First-principles data

MgAs2O5 (No. 2) by r²SCAN => rigidity modulus 25 GPa, Young modulus 63 GPa